DFT results

crystal, system, method, remark, "EB(F 1s) (adsorbate-free surface E_vac = 0, calibrated to one experimental line) [eV]"
"fluorinated monoclinic HfO2(001), with 7.6 bridging F per nm²", "F atom (bonded to Hf of the surface) of reacted ClF3 (split into ClF2 (on O) and F (on Hf)), coverage 0.95 per nm²", PBEsol ΔSCF on r2SCAN+rVV10 geometries, "its lab check passed, but had no case like this; one of several forms of this termination; the surface is metastable, as it has a lower form; other products may be lower", 689.93